DFT results

aqueous half-reaction [WO3(OH)]⁻ + 2 H2O + e⁻ ⇌ [WO(OH)5]²⁻
functional: ωB97M-V/SMD//B3LYP-D4 with no outer waters and a literature proton hydration energy
remark: this method missed its lab check; the method's mean absolute error on like measurements is 0.49 V
standard reduction potential E° versus the standard hydrogen electrode: -1.57 V

clean Al(110), recoil ejection of Al from the surface, kick along the outward normal to the Al atom, which has 7 Al-Al bonds to the surface and is outermost, 0.90 nm² cell at 0 K, one trajectory after a recoil of 4.102 eV
functional: r2SCAN molecular dynamics
potential energy gain after 9.73 fs: 0.36 eV
potential energy gain after 20.57 fs: 0.98 eV
potential energy gain after 30.44 fs: 1.43 eV
potential energy gain after 43.45 fs: 1.94 eV
potential energy gain after 58.16 fs: 2.46 eV
potential energy gain after 72.36 fs: 2.88 eV

amorphous-phase InGaZnO4, Zn atom (neighbours O at 2.08, 2.13, 2.15 and 2.15 Å; H at 1.58 Å; nearest metal Zn at 2.73 Å; 1.58 Å from the defect) at an O vacancy holding one H (charge -1; as H on metal; the missing O was bonded to 1 In and 3 Zn; nearest metals In at 1.4 Å, Zn at 2.2 Å, Zn at 2.4 Å, Zn at 3.0 Å and In at 3.2 Å)
functional: HSE06 ΔSCF on r2SCAN geometries
remark: not checked against measurements; a learned potential made the glass; metals trap two of the electrons, and in HSE06 such forms are almost never as stable as charge +1; includes a lasting rearrangement of the glass; without the cell's charged background, about 0.2 eV higher per unit of positive charge
Zn 2p core-level shift (CLS) from the mean Zn binding energy in the pristine film: 0.12 eV

electron-attachment-induced cleavage of vapor-phase BH(CO) into neutral B(CO) and the atomic hydrogen anion
functional: r2SCAN-D4//ωB97X-D3(BJ)
remark: not checked against measurements
thermochemical onset at 0 K: 3.53 eV

decomposition of SiH3N(CH3)2* to SiH2N(CH3)2* + H* over silicon-terminated tetragonal MoSi2(112) with preadsorbed oxygen (12.1 atoms/nm²), 1.24 nm² cell
functional: optB88-vdW//rev-vdW-DF2
remark: the same calculation in rev-vdW-DF2 missed its lab check on clean surfaces' barriers; the layer has a lower arrangement that the search missed; the surface itself rearranges; may include a further rebuilding of the surface; any barrier to entering the layer is left out
E_TS relative to the gas-phase reactant: -0.19 eV

an isolated pair of neutral Ti and Fe atoms, lowest electronic state found, relative to the separate atoms
functional: scalar-relativistic r2SCAN
remark: not checked against measurements
pair interaction energy at an interatomic distance of 0.5 Å: 1045.9 eV
pair interaction energy at an interatomic distance of 0.6 Å: 528.8 eV
pair interaction energy at an interatomic distance of 0.7 Å: 277.0 eV

α-quartz SiO2 (P3221), interstitial Na, charge 0, spin 1/2, about C1 symmetry, nucleus: Si with 4 O at 1.69 to 1.76 Å, with the most spin
functional: DD-PBE0 on HSE06 geometries
remark: this charge is never the stable one
spin-up minus spin-down electron count in the atom's Voronoi cell: 0.589 electrons

monoclinic HfO2 (P21/c), fourfold O site
functional: DFT (r2SCAN)
d(O–Hf) to the closest Hf atom: 2.13 Å
bond-stretching force constant k between O and its nearest Hf neighbor: 4.0 eV/Å²
O–Hf distance to the 2nd nearest Hf atom: 2.15 Å
k_stretch(O–Hf) for the 2nd closest Hf atom to O: 3.6 eV/Å²
d(O–Hf) for the 3rd nearest Hf atom: 2.22 Å
O–Hf stretching force constant for the 3rd nearest Hf atom: 0.2 eV/Å²

gaseous InH(OEt), name: ethoxohydridoindium
functional: ωB97M-V//ωB97X-D3(BJ)
In 5p character of the vertically ionized orbital: 32 %
In 5s character of the vertically ionized orbital: 30 %
H 1s character of the vertically ionized orbital: 16 %
O 2p character of the vertically ionized orbital: 14 %
fraction of the vertically ionized orbital outside the occupied free-atom shells: 7 %
rms radius of the orbital vacated by ionization without geometry relaxation: 1.9 Å

cubic CoAl (Pm-3m), free-standing [110] nanowire (d = 0.66 nm), 12 atoms per repeat, as Al6Co6
functional: r2SCAN on rescaled PBEsol geometries
largest local magnetic moment on any atom: 1.59 Bohr magnetons
min. on-site moment μ_min (negative if antiparallel to μ_max): -0.08 Bohr magnetons
sum of local magnetic moments per 12-atom cell: 6.45 Bohr magnetons

CH3CHCHC* dissociation to CH2CHCHC* + H* on the RhAl(110) surface exposing both Al and Rh
functional: harmonic transition-state theory on r2SCAN+rVV10//rev-vdW-DF2
remark: the same calculation in rev-vdW-DF2 missed its lab check on barriers; the barrier may be far too high, as the path may not begin at the reactant's lowest pose
log10 of the forward rate coefficient in s⁻¹ at 200 °C: 5.0
log10 of the forward rate coefficient in s⁻¹ at 300 °C: 6.4
log10 of the forward rate coefficient in s⁻¹ at 400 °C: 7.4
base-10 logarithm of the per-site reverse rate constant in s⁻¹ at 300 °C and unit coverages: 5.1

t-phase (P42/nmc) Hf0.5Zr0.5O2 with Ge dopants on 6.25% of cation sites and non-charge-compensating vacancies on 1.56% of O sites, stress-free, one quasi-random Hf15Zr15Ge2O63 cell
functional: hybrid DFT (HSE06)
remark: the same calculation in r2SCAN+rVV10 missed its lab check; the tetragonal cell is distorted, and is tetragonal only on average; functionals disagree widely
mean strain-clamped static permittivity, electronic plus ionic: 27.3
smallest eigenvalue of the static ε_r tensor at zero strain change: 19.6
intermediate principal static dielectric constant at constant strain: 31.0
maximum principal value of the clamped static dielectric tensor (constant strain): 31.2

Si(100)-(2×1), with one F on each dimer atom, one impact of a neutral 15 eV Ar atom, incident along the normal, aimed at a point 0.1 Å from the highest Si atom, on a line that passes 0.59 Å from F 1.5 Å above the top and 0.10 Å from Si at the top, slab at 0 K, depths below the host's highest atom, negative above it
functional: r2SCAN molecular dynamics
remark: one trajectory, not a mean
instantaneous penetration depth of the projectile at 59.1 fs: -1.75 Å
instantaneous penetration depth of the projectile at 99.9 fs: -1.35 Å
instantaneous penetration depth of the projectile at 142.4 fs: -1.59 Å
instantaneous penetration depth of the projectile at 184.4 fs: -2.09 Å
instantaneous penetration depth of the projectile at 253.4 fs: -3.28 Å
instantaneous penetration depth of the projectile at 286.4 fs: -3.89 Å

short-circuited W(110)/Pca2_1-Hf0.5Zr0.5O2(001)/W(110) heterostructure, 8 cation planes thick, ordered alloy, bcc W strained to fit the film, abrupt single-domain model, polarization counted from cubic fluorite, with 1 O added for each outermost cation at its top interface, polarized away from the top interface
functional: LDA on r2SCAN+rVV10 geometries
remark: the same calculation in HSE06 missed its lab check
n-type Schottky barrier with polarisation pointing away from the interface: 1.77 eV
electron injection barrier at the electrode to which the polarization points: 1.57 eV
hole barrier height for polarization directed away from the interface: 2.23 eV
depth of the valence-band maximum below the electrode Fermi level (P toward the interface): 2.43 eV

oxygen impurity at the Σ5 (310)[001] symmetric tilt boundary in fcc iridium, 1.07 solute atoms per nm²
functional: DFT (r2SCAN)
remark: this method missed its lab check
most negative segregation energy among the sites, from the most stable site in bulk Ir (negative = attractive): -1.35 eV

aqueous cleavage of the Hf-O bond of Hf(OH)3-OY(OH)2(H2O) (a cluster model of doped or mixed HfO2) by F⁻, 3 further explicit waters, etchant at 1 mol/L, a path on which the metal first binds the new group
functional: ωB97M-V/SMD//B3LYP-D4
remark: this method missed its lab check; the change with temperature is unreliable; the metal has fewer neighbors than in many solids, so may react far more easily than its film; the metal may hold too few waters; ωB97M-V's barriers on metals are below measured ones; forms with a further bridge, which can be much lower, were left out
Gibbs free energy barrier at 80 °C (largest rise from the reactants or any preceding minimum): 58.8 kJ mol⁻¹
log₁₀(k_TST/s⁻¹) per bond (80 °C, [etchant] = 1 M): 4.2

thermal atomic layer deposition of Rh on the (111) face of rhodium from (η4-buta-1,3-diene)(η5-cyclopentadienyl)rhodium(I) followed first by O2 and then by CH3OH, doses: 10 Pa for 2 s then 100 Pa for 10 s then 100 Pa for 10 s, with 5 s purges
functional: a mean-field microkinetic model on optB88-vdW//rev-vdW-DF2 (worse than guessing on published processes)
remark: this model missed its lab check; the precursor already loosens a ligand as it lands; the model has no sink for the precursor's carbon, so any that stays limits growth; self-limited growth, with solid C favoured
net Rh GPC at 200 °C: 2.1 atoms/nm²

reaction Ru(cymene)(tmm)(g) + 28/3 HCHO(g) → Ru(s) + 7 C2H2(g) + 28/3 CO(g) + 37/3 H2(g), cymene: p-cymene, tmm: trimethylenemethane
functional: RPBE//rev-vdW-DF2
remark: this method missed its lab check, putting depositions too far uphill
reaction energy (electronic): 18.63 eV
thermodynamic driving force as ΔG of reaction at 200 °C, each gas at 1 bar: 3.50 eV
thermodynamic driving force as ΔG of reaction at 300 °C, each gas at 1 bar: 0.95 eV
thermodynamic driving force as ΔG of reaction at 400 °C, each gas at 1 bar: -1.64 eV

non-crystalline Ga-Zn oxide of metal composition Ga:Zn = 5:1, Ga atom (with a share of the trapped electrons; neighbours O at 1.88, 1.91 and 2.01 Å; nearest metal Ga at 2.64 Å; 1.57 Å from the defect) at an O vacancy (charge 0; the missing O was bonded to 3 Ga; nearest metals Ga at 1.6 Å, Ga at 1.6 Å, Ga at 2.3 Å, Ga at 3.3 Å and Ga at 3.7 Å)
functional: HSE06 ΔSCF on r2SCAN geometries
remark: not checked against measurements; a learned potential made the glass
Ga 2p core-level shift (CLS) from the mean Ga binding energy in the pristine film: -0.47 eV

HF(ads) → F(ads) + H(ads) on Mo(110) at 11.6 nm⁻² C precoverage, 1.12 nm² cell
functional: rev-vdW-DF2
remark: this method missed its lab check on clean surfaces' barriers; the layer has a lower arrangement that the search missed; the surface itself rearranges; counts from the reactant's rearranged layer; the search may have missed a lower arrangement of the layer; may include a further rebuilding of the surface
ΔE_TS relative to the clean surface (gas-phase reference for both): 0.10 eV

ZrO2 (Pca21), N on O's site, on the 4a site with 3 Zr + 1 O neighbours at a mean 2.23 Å, with the pure elements as reservoirs
functional: r2SCAN with HSE06 band edges
remark: not checked against measurements
E_form (E_F at midgap): 4.74 eV
lowest-formation-energy charge state at midgap: -1 e

the gas-phase dissociative electron attachment e⁻ + TaMe5 → TaMe4⁻ + CH3
functional: CCSD(T)//ωB97X-D3(BJ)
remark: not checked against measurements
thermochemical onset at 0 K: 2.17 eV

Br atom transfer from adsorbed SiBr3N(CH3)2 to the Si-terminated C54-TiSi2(111) surface, leaving SiBr2N(CH3)2*
functional: RPBE//rev-vdW-DF2
remark: the reactant is unbound in this method, so this means little
intrinsic activation energy of the surface step, from the adsorbed reactant: 0.72 eV

gas-phase reaction SiH3OC(CF3)(CHC(CF3)(O)) → SiHOC(CF3)(CHC(CF3)(O)) + H2
functional: r2SCAN-D4//PBE0-D3(BJ)
remark: not checked against measurements; a ground state's spin is unsure
molar enthalpy of reaction at 298 K: 116.1 kJ mol⁻¹